DFT results

compound	system	theory	remark	quadrupole coupling C_Q of ¹⁷O [MHz]
amorphous In-Ga oxide (In:Ga = 1:5)	O atom (bonded to 3 Ga; 3.08 Å from the defect) at an O vacancy (charge 0; the missing O was bonded to 3 Ga; nearest metals Ga at 1.4 Å, Ga at 1.8 Å, Ga at 2.2 Å, Ga at 3.4 Å and Ga at 3.4 Å)	LAK on r2SCAN geometries	such values missed their lab check; a learned potential made the glass	6.00
amorphous In-Ga-Zn oxide (In:Ga:Zn = 3:1:1)	O atom (bonded to 3 In and 1 Ga at 1.91 to 2.46 Å), defect-free, quenched sample 5	HSE06 on r2SCAN geometries	such values missed their lab check; a learned potential made the glass	3.80